- wurtzite-stannite Cu2HgGeS4, P-on-S substitution (P_S) (site 3 of 3), 1 in 16: DFT-r2SCAN unit-cell parameter a 7.721 Å, unit-cell edge length b 6.533 Å, lattice constant c 6.323 Å, ⟨d⟩ from the doped site to its 4 NNs 2.290 Å, ΔV_atom/V_atom 0.175 %
- anti-ThCr2Si2-type La2BiO2, N-on-O substitution (N_O), 1 in 10: DFT-r2SCAN unit-cell parameter a 4.071 Å, lattice constant c 14.55 Å, ⟨d⟩ from the doped site to its 4 NNs 2.323 Å, ΔV_atom/V_atom 1.943 %
- Mg2SnGeN4 (Pc): DFT-PBEsol unit-cell parameter a 5.330 Å, unit-cell edge length b 5.713 Å, lattice constant c 8.582 Å, conventional unit-cell parameter β 128.3 degrees
- triclinic Ga3Al4As2Sb5 (P1), Ge-on-Al substitution (Ge_Al) (site 3 of 4), 1 in 8: DFT-r2SCAN unit-cell parameter a 4.288 Å, unit-cell edge length b 7.396 Å, lattice constant c 12.75 Å, ⟨d⟩ from the doped site to its 4 NNs 2.655 Å, ΔV_atom/V_atom 0.759 %
- trigonal ZrPt2S2Te4 (P3m1), Se-on-S substitution (Se_S) (site 2 of 2), 1 in 8: r2SCAN+rVV10 unit-cell parameter a 3.855 Å, lattice constant c 17.09 Å, ⟨d⟩ from the doped site to its 3 NNs 2.565 Å, ΔV_atom/V_atom 0.558 %
- Sb4SeTe5 (R3m), P substituting for Se, 1 in 4: r2SCAN+D3(BJ) unit-cell parameter a 4.209 Å, lattice constant c 60.84 Å, ⟨d⟩ from the doped site to its 3 NNs 2.669 Å, ΔV_atom/V_atom -1.731 %
- chalcopyrite CuGaS2 (I-42d), Se substituting for S, 1 in 16: DFT-r2SCAN unit-cell parameter a 5.339 Å, lattice constant c 10.54 Å, ⟨d⟩ from the doped site to its 4 NNs 2.405 Å, ΔV_atom/V_atom 1.045 %
- monoclinic ScNb2O6 (P21/c): DFT-r2SCAN unit-cell parameter a 7.874 Å, unit-cell edge length b 4.772 Å, lattice constant c 5.692 Å, ρ_calc 5.086 g cm⁻³, nearest-neighbor distance averaged over all atoms 1.985 Å, conventional unit-cell parameter β 93.93 degrees
- trigonal In5AlP4Sb2 (P3m1), Sn-on-Sb substitution (Sn_Sb) (site 1 of 2), 1 in 6: DFT-r2SCAN unit-cell parameter a 4.248 Å, lattice constant c 21.21 Å, ⟨d⟩ from the doped site to its 4 NNs 2.726 Å, ΔV_atom/V_atom -0.450 %
- tetragonal Zr3Fe2Ir (P4/mmm): DFT-PBEsol unit-cell parameter a 3.183 Å, lattice constant c 9.538 Å
- Fe (Fm-3m): DFT-r2SCAN unit-cell parameter a 10.23 Å [experiment: a = 3.59 Å (fcc, metastable fcc phase)]
- tetragonal Ti4NbGa3 (I4/mmm), Ge-on-Ga substitution (Ge_Ga) (14-fold site), 1 in 12: DFT-r2SCAN unit-cell parameter a 4.428 Å, lattice constant c 13.02 Å, ⟨d⟩ from the doped site to its 14 NNs 2.931 Å, ΔV_atom/V_atom 0.030 %
- cubic MgScNi4 (F-43m), Zn-on-Ni substitution (Zn_Ni), 1 in 16: DFT-r2SCAN unit-cell parameter a 6.814 Å, ⟨d⟩ from the doped site to its 6 NNs 2.417 Å, ΔV_atom/V_atom 1.263 %
- orthorhombic HfCoSi (Pnma), Al-on-Co substitution (Al_Co), 25% Al: DFT-r2SCAN unit-cell parameter a 6.401 Å, unit-cell edge length b 3.803 Å, lattice constant c 7.247 Å, ⟨d⟩ from the doped site to its 4 NNs 2.523 Å, ΔV_atom/V_atom 3.390 %
- monoclinic Hg3Se2Te (Cc): DFT-r2SCAN unit-cell parameter a 7.726 Å, unit-cell edge length b 13.40 Å, lattice constant c 7.727 Å, ρ_calc 7.811 g cm⁻³, nearest-neighbor distance averaged over all atoms 2.702 Å, conventional unit-cell parameter β 109.4 degrees
- monoclinic Zr4AsSe5 (C2/m): DFT-r2SCAN unit-cell parameter a 16.58 Å, unit-cell edge length b 3.816 Å, lattice constant c 7.690 Å, ρ_calc 5.822 g cm⁻³, nearest-neighbor distance averaged over all atoms 2.683 Å, conventional unit-cell parameter β 101.9 degrees